First-principles data

## strontiofluorite (strontium difluoride), initial structure: fluorite
hybrid DFT (HSE06) results
calculated band gap: 9.0 eV

## Y2NS (R3m)
r2SCAN+SOC results
calculated band gap: 0.0 eV